H at an interstitial site in low-density amorphous InGaZnO<sub>4</sub>, ρ = 5.24 g cm⁻³, charge +1, hydroxyl configuration, O coordinated to Ga at 1.84 Å and Zn at 2.00 Å, second-nearest O to H at 1.92 Å | r2SCAN (remark: a learned potential made the glass; this method's wavenumbers just missed their lab check) | harmonic O-H stretch wavenumber 3419 cm-1 | O-H bond length 0.982 Å | Bader charge of H 0.63 e
bond scission of adsorbed CH<sub>2</sub>CHCHC that gives CHCHCHC* and H* on rhodium (111) | optB88-vdW//rev-vdW-DF2 (remark: the same calculation in rev-vdW-DF2 missed its lab check) | activation barrier from the adsorbed reactant 0.73 eV
an isolated pair of neutral O and V atoms, lowest electronic state found | scalar-relativistic r2SCAN | energy of the next electron configuration found above the lowest (0.2 Å apart) 0.83 eV | energy of the next electron configuration found above the lowest (0.25 Å apart) 0.98 eV | energy of the next electron configuration found above the lowest (0.5 Å apart) 0.99 eV | energy of the next electron configuration found above the lowest (0.6 Å apart) 0.06 eV | energy of the next electron configuration found above the lowest (0.7 Å apart) 0.70 eV | energy of the next electron configuration found above the lowest (0.8 Å apart) 0.95 eV
bare Ru(0001), C atom (in C8H10O2Ru; bonded to 3 H and C; one of 2 alike) of the adsorbed product of the step Ru(dmbd)(CO)3 → Ru(dmbd)(CO)2* + CO* (dmbd = 2,3-dimethylbutadiene), coverage 0.99 per nm² | RPBE ΔSCF on r2SCAN+rVV10 geometries (remark: its lab check passed, but had no case like this; the product may have lower forms; a charge-transfer final state, so the main line may lie higher) | core-level C 1s binding energy (from the Fermi level, calibrated to one measured line) 284.58 eV
titanium disilicide (Fddd), (131) surface, outer planes as cut: TiSi2/TiSi/Si/TiSi2 at depths of 0.0/1.7/1.8/2.3 Å, axes: 4.8 × 8.3 × 8.5 Å | rev-vdW-DF2 (remark: not checked against measurements; the surface reconstructs far from this termination) | surface energy 2.3 J/m2
hydroxylated α-Al<sub>2</sub>O<sub>3</sub>(1-102) (4.1 terminal OH/nm², 4.1 bridging OH/nm²), surface Al atom (bonded to 6 O; 1.5 Å below the surface's top heavy atom; one of 5 alike) | r2SCAN on r2SCAN+rVV10 geometries | Bader charge of Al (ground state) 2.52 e | Bader charge of Al (with the core hole, counting its charge) 2.96 e
amorphous SiO2 with 4.1 OH per nm², reaction RuCpEt(CO)2 → Ru(C5H5)Et(CO)* + CO (RuCpEt(CO)2 = dicarbonyl(cyclopentadienyl)(ethyl)ruthenium), 1.45 nm² cell | optB88-vdW//r2SCAN+rVV10 (remark: not checked against measurements; one patch of a glass that a learned potential made; the slab has a lower form) | reaction energy (from the separated reactants to the adsorbed products) 0.83 eV | reaction energy (from the separated reactants to the separated products) 1.18 eV | reaction energy (from the separated reactants to the separated products, with the surface annealed) 1.03 eV | desorption energy of the gaseous product 0.35 eV
gaseous Zr(NMe2)2(OH), name: bis(dimethylamido)(hydroxo)zirconium | PBE0-D3(BJ)//ωB97X-D3(BJ) (remark: not checked against measurements) | vertical ionization energy 5.59 eV | adiabatic ionization energy 5.49 eV | vertical electron affinity 0.00 eV | adiabatic electron affinity 0.12 eV | anion vertical detachment energy 0.31 eV
monoclinic (P21/c) Hf<sub>0.5</sub>Zr<sub>0.5</sub>O<sub>2</sub> where Y and Ge occupy 12.5% and 6.25% of the cation sites and compensating vacancies occupy 3.12% of the O sites, fully relaxed, single Hf<sub>13</sub>Zr<sub>13</sub>Y<sub>4</sub>Ge<sub>2</sub>O<sub>62</sub> SQS | r2SCAN (remark: not checked against measurements) | shortest edge of the pseudocubic cell 5.188 Å | middle edge of the pseudocubic cell 5.189 Å | longest edge of the pseudocubic cell 5.330 Å
isolated neutral Mg–Cs atom pair, b = 0 trajectory on the lowest electronic state found, as a function of relative translational energy | scalar-relativistic Hartree-Fock (remark: not checked against measurements) | distance of closest approach (at 1 eV) 3.088 Å | distance of closest approach (at 3 eV) 2.448 Å | distance of closest approach (at 10 eV) 1.869 Å | distance of closest approach (at 30 eV) 1.472 Å | distance of closest approach (at 100 eV) 1.072 Å | distance of closest approach (at 300 eV) 0.794 Å
gas-phase dissociation Ru(allyl)2(CO)2⁺ → Ru(allyl)(CO)2⁺ + allyl | ωB97M-V//ωB97X-D3(BJ) (remark: not checked against measurements) | dissociation energy at 0 K 2.10 eV
a-In–Ga–Zn–O with cation ratio In:Ga:Zn = 1:3:6, Ga atom (bonded to 4 O at 1.81 to 1.90 Å), defect-free, melt-quenched sample 1 | r2SCAN with semicore states (remark: such values missed their lab check; a learned potential made the glass) | quadrupole coupling C_Q of ⁷¹Ga -20.7 MHz